Crystal; Symmetry; Case; Theory; Remark; Result
alpha-Si3N4; -; Si-site Ag (AgSi), 6c Wyckoff site, 4 N neighbors, mean distance 1.74 Å; r²SCAN; this charge state isn't settled; "silver Bader net charge at a total defect charge of +1 1.06 e; silver Bader net charge at a total defect charge of 0 1.00 e; silver Bader net charge at a total defect charge of -1 0.89 e"
a-HfO2 with OH coverage of 6.7 nm⁻²; -; "C atom (in C2F3O2; bonded to 2 O and C) of reacted CF3COOH (split into C2F3O2 (on Hf) and H (on O)), coverage 0.84 × 10¹⁴ cm⁻²"; r2SCAN ΔSCF on r2SCAN+rVV10 geometries; "not checked against measurements; one small patch, and a learned potential made the glass; other products may be lower"; initial-state contribution to the C 1s core-level shift relative to C bonded to 2 O and C in gas-phase CF3COOH -0.99 eV
layered hexagonal Al0.67Sc0.33N (layers constrained to be planar) doped with 6.25% Ca on the cation sublattice and charge-compensated by 2.08% vacancies on the N sublattice; -; 0 GPa, Al29Sc16Ca3N47 quasirandom supercell, single configuration; HSE06 on r2SCAN+rVV10 geometries; this method missed its lab check; computed E_gap (counting any defect levels) 1.9 eV
amorphous gallium-zinc oxide (5:1 Ga:Zn); -; O atom (bonded to 4 Ga at 1.84 to 2.30 Å), quenched structure 2, no defects; LAK on r2SCAN geometries; "such values missed their lab check; a learned potential made the glass"; ¹⁷O quadrupolar coupling constant C_Q 2.58 MHz
uncovered (111) face of iridium; -; "C atom (bonded to 3 H and Si; one of 2 alike) of intact adsorbed SiMe2(NMe2)2, coverage 0.98 × 10¹⁴ cm⁻²"; r2SCAN ΔSCF on r2SCAN+rVV10 geometries; not checked against measurements; initial-state part of the C 1s shift (relative to C bonded to 3 H and Si in gaseous SiMe2(NMe2)2, after adding the adsorbate-free surface's work function) 2.37 eV
Si dangling bond with mixed back-bonding (two C, one N) near nitrided-SiO₂-covered 4H-SiC(112̄0); -; 0.6 Å into the 4H-SiC from interface 1, total charge 0, reaction: Si• + H2 → Si-H + H; HSE06 + transition-state theory with a kT/h prefactor; "one path at one site in one model; this method missed its lab check"; "base-10 logarithm of the zero-point-corrected forward rate in s⁻¹ at 125 °C 7.1; base-10 logarithm of the zero-point-corrected forward rate in s⁻¹ at 400 °C 9.7"
PdSn3; Cmce, orthorhombic; r²SCAN geometry, b < c < a setting; HSE06 + Boltzmann transport with a constant relaxation time; the same calculation in r2SCAN missed its lab check on Hall coefficients for a constant mean free path; "initial slope dρ_H/dB of the ordinary Hall resistivity for B ∥ a at 295 K (negative if electron-like) -6.94 ×10⁻¹⁰ m³/C; ordinary Hall coefficient for B ∥ b and ωcτ ≪ 1 at 295 K (RH < 0 for electrons) 1.07 ×10⁻¹⁰ m³/C; low-field ordinary RH (295 K, H ∥ c) -1.14 ×10⁻¹⁰ m³/C; direction-averaged initial slope dρ_H/dB of the ordinary Hall resistivity at 295 K (negative if electron-like) -2.33 ×10⁻¹⁰ m³/C"
the gas-phase oxidative addition Ir(EtCp) + CH4 → IrH(EtCp)(CH3); -; -; transition-state theory with Eckart tunneling on PBE0-D3(BJ)//ωB97X-D3(BJ); "the same calculation in ωB97M-V missed its lab check on rates; needs a change of spin, so may be far slower; overstated, as the saddle lies below the reactants; may be far slower at low pressure; strong spin-orbit coupling is left out"; "log10 of the high-pressure-limit rate constant (cm³ molecule⁻¹ s⁻¹) for the singlet pathway at 100 °C -9.2; log10 of the high-pressure-limit rate constant (cm³ molecule⁻¹ s⁻¹) for the singlet pathway at 200 °C -9.2; log10 of the high-pressure-limit rate constant (cm³ molecule⁻¹ s⁻¹) for the singlet pathway at 300 °C -9.4; log10 of the high-pressure-limit rate constant (cm³ molecule⁻¹ s⁻¹) for the singlet pathway at 400 °C -9.8"
Br2 adsorbate on a clean TiO2(101) substrate (anatase phase); -; non-dissociative adsorption, θ = 0.86 nm⁻²; HSE06-D3//r2SCAN+rVV10; not checked against measurements; adsorption energy E_ads (negative = exothermic) -0.60 eV
Cl-covered Si(001)-2×1; -; band of the antisymmetric Ge-H stretch of GeH3 bonded to Ge (2 modes per cell) at the reacting site after the step GeH4(g) + Cl* → GeH3* + HCl(g) (at a surface Ge atom next to Si), 2.4 nm² cell; rev-vdW-DF2; the product may have lower forms; d_avg of the bonds involved in the stretching mode 1.534 Å
SiO2(101) (α-cristobalite, single SiOH: 4.9 nm⁻²); -; "Hf atom (in H5HfO3Si; bonded to 3 O, and to 2 O of the surface) of the adsorbed product of the step Hf-O-H* + SiH3(NiPr2) → Hf-O-SiH3* + HNiPr2 (earlier: HfCl4 binds at O-H and loses Cl as HCl, then H2O replaces the grafted group's Cl with OH, releasing HCl (three times)), coverage 0.61 × 10¹⁴ cm⁻²"; PBEsol ΔSCF on r2SCAN+rVV10 geometries; "not checked against measurements; the product may have lower forms; less sure for a transition metal in a compound"; Hf 4f7/2 binding energy shift relative to Hf bonded to 4 Cl in gas-phase HfCl4 -1.49 eV
amorphous In-Ga oxide (In:Ga = 1:2); -; "O atom (bonded to 1 In and 2 Ga; 3.47 Å from the defect) at interstitial H (charge -1; as H on metal; nearest metals In at 1.8 Å, Ga at 1.9 Å, Ga at 3.2 Å, In at 3.3 Å and Ga at 3.7 Å)"; HSE06 on r2SCAN geometries; "such values missed their lab check; a learned potential made the glass; usually not the lowest form at this charge"; ¹⁷O quadrupolar coupling constant C_Q 6.73 MHz
gas-phase reaction C2H6 → 2 CH3; -; -; a collision-limit estimate on ωB97M(2)//PBE0-D3(BJ) with Lindemann falloff; not checked against measurements; log10(k_max / s⁻¹) at 300 °C in 100 Pa N2, with k_max an upper bound on the rate constant -17.6
In-Ga-Zn oxide (amorphous, 2:1:1 metal atomic ratio); -; "O atom (of a hydroxyl; neighbours Zn at 1.98 Å (which has 5 O), In at 2.06 Å (5 O); H at 0.985 Å; 0.98 Å from the defect) at interstitial H (charge +1; as a hydroxyl; nearest metals Zn at 2.5 Å, In at 2.5 Å, In at 2.6 Å, Ga at 2.7 Å and In at 3.1 Å), 1 eV smearing, energy calibration from the experimental ZnO peak position"; r2SCAN with half a core hole; "such values missed their lab check; a learned potential made the glass"; "leading-edge position of the O K-edge XAS at σ_abs = 0.25 Mb 532.85 eV; spectral centroid Ec of the oxygen K-edge absorption in the range 528 to 548 eV 540.25 eV; location of the 1st of 3 maxima in the O K-edge absorption cross-section 534.5 eV; E_peak (O K-edge XAS, 2nd of 3 peaks) 540.1 eV; E_peak (O K-edge absorption, peak 3 of 3) 541.5 eV"
H3PO4 attack on a Ge(OH)2F-OSiH3 cluster representing oxidized SiGe with Ge–O bond rupture in aqueous medium; -; 3 additional explicit water molecules, 1 M etchant, associative mechanism; LC-ωPBE-D3(BJ)/SMD//B3LYP-D4; "this method missed its lab check; the change with temperature is unreliable"; "log10 of the reaction rate per bond in 1/s from the Eyring equation at 80 °C with 1 M etchant 3.8; log10 of the reaction rate per bond in 1/s from the Eyring equation at 160 °C with 1 M etchant 3.4"
stack of MoSe2, MoSe2 and WSe2 (bottom to top) in AbA BcB AbA stacking; -; stacking sequence read from the bottom up, capital letters denote anions, lattice-matched by strain; rev-vdW-DF2; not checked against measurements; "lattice constant a 3.296 Å; interlayer binding energy Eb per interface 22.59 meV/Å^2; ΔV (top vacuum − bottom vacuum) 39.8 mV; out-of-plane 2D polarization (positive upward) 0.352 pC/m"